{"formula": "Ag2FeCuP2O8", "sg": "P-4", "case": "ε_[001] = +3%, uniaxial", "xc": "r²SCAN", "length of lattice vector a [Å]": 5.494, "lattice parameter c [Å]": 6.270, "D_calc [g/cm3]": 4.607, "mean nearest-neighbour (NN) spacing [Å]": 1.725, "minimum distance from Fe to its nearest neighbors [Å]": 1.966, "d_max from Fe to its first coordination shell [Å]": 1.966}
{"formula": "VCu7", "sg": "Fm-3m", "xc": "MACE-MPA-0 (machine-learned potential)", "B0 [GPa]": 131}
{"formula": "Cs4SrCaMg2Bi4", "sg": "Ama2", "xc": "sX-LDA", "remark": "doubtful: it includes the strain energy of another functional's geometry", "energy per atom referenced to the I-42m atomic arrangement [meV atom⁻¹]": 1.966}
{"formula": "PtFeP2", "sg": "P21/m", "xc": "GGA-PBEsol", "formation energy [eV atom⁻¹]": -0.53}
{"formula": "D022 InPd3", "xc": "GGA-PBEsol", "formation energy [eV atom⁻¹]": -0.46}
{"formula": "VHg", "sg": "Pm-3m", "xc": "MACE-MPA-0 (machine-learned potential)", "remark": "not the ground state", "B0 [GPa]": 86}
{"formula": "In5Ga3Se7S", "sg": "P3m1", "case": "ε_biax = +1.6% in the (0001) plane", "xc": "PBEsol+D3(BJ)", "calculated energy gap [eV]": 0.32}
{"formula": "orthorhombic perovskite calcium zirconate", "case": "P = 4 GPa", "xc": "DD-r²SCANH", "calculated energy gap [eV]": 6.54}
{"formula": "CuGaS2", "sg": "R3m", "xc": "GGA-PBEsol", "near-Fermi-level density of states (DOS, window half-width ≈ 0.4 eV) [states/eV per atom]": 0.148, "energy per atom referenced to the P-4m2 atomic arrangement [meV atom⁻¹]": 74.09}
{"formula": "W2B", "sg": "I4/mcm", "case": "+5.4% shear strain between [001] and [100]", "xc": "HSE", "near-Fermi-level density of states (DOS, window half-width ≈ 0.2 eV) [states/eV per atom]": 0.406, "strain energy [meV atom⁻¹]": 18.15, "stress in shear [GPa]": 9.311}
{"formula": "IrCoNi2Al4", "sg": "Cm", "xc": "GGA-PBEsol", "formation energy [eV atom⁻¹]": -0.71}
{"formula": "PuSn3", "sg": "Pm-3m", "xc": "DFT-LDA", "remark": "not the ground state", "B0 [GPa]": 77}
{"formula": "lead molybdate", "sg": "I41/amd", "case": "at the lattice parameters of BaMoO4", "xc": "DD-PBE0", "calculated energy gap [eV]": 5.39}
{"formula": "BaSrZrTiO6", "sg": "F-43m", "case": "ε_[001] = +4.5%, uniaxial", "xc": "r²SCAN", "calculated lowest direct bandgap [eV]": 2.683}
{"formula": "RbMg2Zn2As3", "sg": "P-4m2", "xc": "WC", "calculated energy gap [eV]": 0.87}
{"formula": "Co2Al3", "sg": "P-3m1", "case": "+2% biaxial strain in (11-20), no Poisson relaxation", "xc": "r²SCAN", "mean nearest-neighbour (NN) spacing [Å]": 2.428, "minimum distance from Co to its nearest neighbors [Å]": 2.419, "d_max from Co to its first coordination shell [Å]": 2.739}
{"formula": "Cu2Al", "sg": "Immm", "xc": "GGA-PBEsol", "remark": "doubtful", "D_calc [g/cm3]": 6.952}
{"formula": "Ce2Co2PbGeH2", "sg": "P4mm", "xc": "GGA-PBEsol", "formation energy [eV atom⁻¹]": -0.45}
{"formula": "copper selenite", "sg": "P21/m", "xc": "GGA-PBEsol", "calculated energy gap [eV]": 0.00, "experiment": "CuSeO3 (phase not stated): band gap = 3.9 eV"}
{"formula": "AsSeF", "sg": "P21", "xc": "HSE06+D3(BJ)", "volume per atom [Å3/atom]": 20.1}
{"formula": "MgTiO3", "sg": "P4mm", "xc": "r²SCAN", "remark": "doubtful", "harmonic average of the effective mass of holes over crystal directions [m_0]": 1.385}
{"formula": "C2H4As4", "sg": "Cc", "xc": "rVV10", "remark": "without LO-TO splitting", "highest Γ-point phonon frequency [1/cm]": 2975}
{"formula": "Cu4AuSn", "sg": "C2", "xc": "GGA-PBEsol", "formation energy [eV atom⁻¹]": -0.02}
{"formula": "Zn5SeTe4", "sg": "I-4", "xc": "MACE-MPA-0 (machine-learned potential)", "volume per atom [Å3/atom]": 28.5}
{"formula": "W7Co6", "sg": "R-3m", "case": "ε_biax = +2.4% in the (10-10) plane", "xc": "DFT-LDA", "near-Fermi-level density of states (DOS, window half-width ≈ 0.4 eV) [states/eV per atom]": 0.968}
{"formula": "Sn6Si3C", "sg": "I-4m2", "case": "P = 4 GPa", "xc": "r²SCAN", "volume per atom [Å3/atom]": 24.7}
{"formula": "Sr2LuNbO6", "sg": "C2/m", "case": "on the lattice of Sr2LaNbO6", "xc": "r²SCAN", "electron effective mass m* [m_0]": 0.86}
{"formula": "Co3AgAl4", "sg": "P4/mmm", "case": "P = 6 GPa", "xc": "DFT-LDA", "near-Fermi-level density of states (DOS, window half-width ≈ 0.2 eV) [states/eV per atom]": 0.481}
{"formula": "ZnAc2O4", "sg": "I4/mmm", "case": "ε_biax = -0.5% in the (001) plane", "xc": "GGA-PBEsol", "harmonic average of the effective mass of holes over crystal directions [m_0]": 0.678, "strain energy [meV atom⁻¹]": 0.654, "mean in-plane stress σ∥ (positive = tensile) [GPa]": -1.269}
{"formula": "ScHfNi4Al2", "sg": "P-6m2", "xc": "SevenNet-l3i5 (machine-learned potential)", "softest optical mode frequency at q = 0 (negative if unstable) [1/cm]": 98.80}
{"formula": "carbonyl sulfide", "sg": "R3m", "case": "P = 2 GPa", "xc": "HSE06+D3", "calculated lowest direct bandgap [eV]": 6.013}
{"formula": "Mg2Hg2SSe3", "sg": "P3m1", "case": "on the lattice of Mg2Cd2SSe3", "xc": "PBEsol+D3(BJ)", "remark": "doubtful: the gap is so narrow that the bands may be crossed or inverted", "calculated energy gap [eV]": 0.08}